Simulation summary

Task: estimate the r²SCAN result for monoclinic FeGaO3 (No. 8).
Answer: stabilisation energy of non-collinear magnetic order with respect to the lowest-energy collinear order 12.8 meV per magnetic atom, energy gain of noncollinear order at fixed geometry 22.5 meV per magnetic atom, noncoplanar stabilization energy relative to the most stable coplanar or collinear spin configuration 0.0 meV per magnetic atom, energy gain of the lowest magnetic state found (collinear or noncollinear) over the trial's own order 12.8 meV per magnetic atom, angle between moments on the nearest non-collinearly aligned neighbours 120 ° and m_net per magnetic atom (spins free to rotate) 0.00 Bohr magnetons

Task: estimate the r2SCAN+rVV10 result for MnSe (P-43m).
Answer: stabilisation energy of non-collinear magnetic order with respect to the lowest-energy collinear order 0.0 meV per magnetic atom, energy gain of noncollinear order at fixed geometry 0.0 meV per magnetic atom, noncoplanar stabilization energy relative to the most stable coplanar or collinear spin configuration 0.0 meV per magnetic atom, energy gain of the lowest magnetic state found (collinear or noncollinear) over the trial's own order 0.0 meV per magnetic atom, m_net per magnetic atom (spins free to rotate) 2.50 Bohr magnetons and μ₀M (noncollinearity allowed) 0.58 T

Task: estimate the LDA result for D019 Mn3Ga.
Answer: stabilisation energy of non-collinear magnetic order with respect to the lowest-energy collinear order 32.0 meV per magnetic atom, energy gain of noncollinear order at fixed geometry 41.4 meV per magnetic atom, noncoplanar stabilization energy relative to the most stable coplanar or collinear spin configuration 0.0 meV per magnetic atom, energy gain of the lowest magnetic state found (collinear or noncollinear) over the trial's own order 32.0 meV per magnetic atom, angle between moments on the nearest non-collinearly aligned neighbours 120 ° and m_net per magnetic atom (spins free to rotate) 0.00 Bohr magnetons

Q: What does r2SCAN+U give for MgMnTc2O6 (R3)?
A: The stabilisation energy of non-collinear magnetic order with respect to the lowest-energy collinear order is 4.2 meV per magnetic atom, the energy gain of noncollinear order at fixed geometry is 3.1 meV per magnetic atom, the noncoplanar stabilization energy relative to the most stable coplanar or collinear spin configuration is 0.0 meV per magnetic atom, the energy gain of the lowest magnetic state found (collinear or noncollinear) over the trial's own order is 4.2 meV per magnetic atom, the angle between moments on the nearest non-collinearly aligned neighbours is 69 ° and the m_net per magnetic atom (spins free to rotate) is 0.55 Bohr magnetons.

Q: What does r²SCAN give for rhombohedral FeCr3S6 (No. 146)?
A: The stabilisation energy of non-collinear magnetic order with respect to the lowest-energy collinear order is 0.0 meV per magnetic atom, the energy gain of noncollinear order at fixed geometry is 0.0 meV per magnetic atom, the noncoplanar stabilization energy relative to the most stable coplanar or collinear spin configuration is 0.0 meV per magnetic atom, the energy gain of the lowest magnetic state found (collinear or noncollinear) over the trial's own order is 0.0 meV per magnetic atom, the m_net per magnetic atom (spins free to rotate) is 1.00 Bohr magnetons and the μ₀M (noncollinearity allowed) is 0.25 T.

Q: What does r²SCAN give for monoclinic CsAgFeF6 (No. 15)?
A: The stabilisation energy of non-collinear magnetic order with respect to the lowest-energy collinear order is 0.0 meV per magnetic atom, the energy gain of noncollinear order at fixed geometry is 0.0 meV per magnetic atom, the noncoplanar stabilization energy relative to the most stable coplanar or collinear spin configuration is 0.0 meV per magnetic atom, the energy gain of the lowest magnetic state found (collinear or noncollinear) over the trial's own order is 0.0 meV per magnetic atom, the m_net per magnetic atom (spins free to rotate) is 0.00 Bohr magnetons and the μ₀M (noncollinearity allowed) is 0.00 T.

Q: What does r²SCAN give for hexagonal Mn3Fe2WO9 (No. 185)?
A: The stabilisation energy of non-collinear magnetic order with respect to the lowest-energy collinear order is 0.0 meV per magnetic atom, the energy gain of noncollinear order at fixed geometry is 0.0 meV per magnetic atom, the noncoplanar stabilization energy relative to the most stable coplanar or collinear spin configuration is 0.0 meV per magnetic atom, the energy gain of the lowest magnetic state found (collinear or noncollinear) over the trial's own order is 0.0 meV per magnetic atom, the m_net per magnetic atom (spins free to rotate) is 1.00 Bohr magnetons and the μ₀M (noncollinearity allowed) is 0.36 T.

Q: What does r²SCAN give for cubic Mn3Si (No. 221)?
A: The stabilisation energy of non-collinear magnetic order with respect to the lowest-energy collinear order is 89.3 meV per magnetic atom, the energy gain of noncollinear order at fixed geometry is 83.9 meV per magnetic atom, the energy gain of the lowest magnetic state found (collinear or noncollinear) over the trial's own order is 89.3 meV per magnetic atom, the angle between moments on the nearest non-collinearly aligned neighbours is 106 °, the m_net per magnetic atom (spins free to rotate) is 1.21 Bohr magnetons and the μ₀M (noncollinearity allowed) is 0.82 T.

Task: estimate the r²SCAN result for NbFeB (P-62m).
Answer: stabilisation energy of non-collinear magnetic order with respect to the lowest-energy collinear order 16.4 meV per magnetic atom, energy gain of noncollinear order at fixed geometry 16.5 meV per magnetic atom, noncoplanar stabilization energy relative to the most stable coplanar or collinear spin configuration 0.0 meV per magnetic atom, energy gain of the lowest magnetic state found (collinear or noncollinear) over the trial's own order 19.5 meV per magnetic atom, angle between moments on the nearest non-collinearly aligned neighbours 120 ° and m_net per magnetic atom (spins free to rotate) 0.00 Bohr magnetons

Q: What does r²SCAN give for cubic Fe12ZnN4 (No. 204)?
A: The stabilisation energy of non-collinear magnetic order with respect to the lowest-energy collinear order is 0.0 meV per magnetic atom, the energy gain of noncollinear order at fixed geometry is 0.0 meV per magnetic atom, the noncoplanar stabilization energy relative to the most stable coplanar or collinear spin configuration is 0.0 meV per magnetic atom, the energy gain of the lowest magnetic state found (collinear or noncollinear) over the trial's own order is 0.0 meV per magnetic atom, the m_net per magnetic atom (spins free to rotate) is 0.97 Bohr magnetons and the μ₀M (noncollinearity allowed) is 0.73 T.

Q: What does r²SCAN give for inverse spinel CuFe2O4 (No. 74)?
A: The stabilisation energy of non-collinear magnetic order with respect to the lowest-energy collinear order is 0.0 meV per magnetic atom, the energy gain of noncollinear order at fixed geometry is 0.0 meV per magnetic atom, the noncoplanar stabilization energy relative to the most stable coplanar or collinear spin configuration is 0.0 meV per magnetic atom, the energy gain of the lowest magnetic state found (collinear or noncollinear) over the trial's own order is 0.0 meV per magnetic atom, the m_net per magnetic atom (spins free to rotate) is 0.33 Bohr magnetons and the μ₀M (noncollinearity allowed) is 0.16 T.

Q: What does r²SCAN give for monoclinic Fe2Ga2GeN5 (No. 5)?
A: The stabilisation energy of non-collinear magnetic order with respect to the lowest-energy collinear order is 0.0 meV per magnetic atom, the energy gain of noncollinear order at fixed geometry is 0.0 meV per magnetic atom, the noncoplanar stabilization energy relative to the most stable coplanar or collinear spin configuration is 0.0 meV per magnetic atom, the energy gain of the lowest magnetic state found (collinear or noncollinear) over the trial's own order is 0.0 meV per magnetic atom, the m_net per magnetic atom (spins free to rotate) is 0.00 Bohr magnetons and the μ₀M (noncollinearity allowed) is 0.00 T.

Task: estimate the r²SCAN result for Mn2Ir2Al (I4/mmm).
Answer: stabilisation energy of non-collinear magnetic order with respect to the lowest-energy collinear order 4.8 meV per magnetic atom, energy gain of noncollinear order at fixed geometry 4.0 meV per magnetic atom, noncoplanar stabilization energy relative to the most stable coplanar or collinear spin configuration 0.0 meV per magnetic atom, energy gain of the lowest magnetic state found (collinear or noncollinear) over the trial's own order 4.8 meV per magnetic atom, angle between moments on the nearest non-collinearly aligned neighbours 116 ° and m_net per magnetic atom (spins free to rotate) 0.00 Bohr magnetons